Calculated properties

Within binary-encounter-Bethe (BEB) theory on G0W0 levels//ωB97X-D3(BJ), gaseous ScCl2(NMe2) (name: dichloro(dimethylamido)scandium) (remark: not checked against measurements) is found to have a total electron-impact ionization cross section at 10 eV of 0.106 Å², a total electron-impact ionization cross section at 12 eV of 0.591 Å², a total electron-impact ionization cross section at 15 eV of 3.09 Å², a total electron-impact ionization cross section at 20 eV of 7.51 Å², a total electron-impact ionization cross section at 30 eV of 13.5 Å² and a total electron-impact ionization cross section at 50 eV of 18.1 Å².
A defect pair of a substitutional Ca impurity at the Al site and a substitutional Si impurity at the Al site in corundum (aluminium oxide) (charge +1, spin 1/2, about C1 symmetry, nucleus: O with 3 Al at 1.86 to 1.94 Å, 1 O at 2.12 Å and 1 Ca at 2.13 Å, 2.12 Å from the atom with the most spin) was studied in HSE06 hybrid DFT, where its isotropic ¹⁷O hyperfine coupling a equals -71.0 MHz, its axial ¹⁷O hyperfine coupling b (A∥ = a + 2b) equals -70.9 MHz, its quadrupole coupling eQVzz/h of ¹⁷O equals -6.46 MHz, its field-gradient asymmetry η equals 0.28, its net spin on the atom (in its Voronoi cell) equals 0.422 electrons and its net s spin on the atom (in its PAW sphere) equals 0.011 electrons.
Zn2SnO4 (P4122) doped with 1.5×10^21 cm^-3 H on O sites (3.12% substitution) (supercell with periodic neutral dopants, first shell 3 Zn and 1 Sn, lattice vectors of the undoped host (r2SCAN), local symmetry 1, scalar-relativistic (no SOC)) was studied in HSE06 on r²SCAN geometries (remark: this method missed its lab check), where its theoretical change in the band gap (undoped host with as many electrons in jellium) equals -0.165 eV, its rise of the absorption edge (undoped host with as many electrons in jellium) equals 1.274 eV, its optical effective mass (undoped host with as many electrons in jellium) equals 0.440 m_e and its unscreened plasma energy (undoped host with as many electrons in jellium) equals 2.20 eV.
the reaction Ni(Me-amd)2(g) + 7 CH3CH(CH3)OH(g) → Ni(s) + 7 CH3C(CH3)O(g) + 2 N2(g) + 8 CH4(g) (Me-amd: N,N'-dimethylacetamidinate) was studied in ωB97M-V with measured sublimation enthalpies (remark: this method missed its lab check), where its reaction enthalpy at 298 K equals -3.59 eV.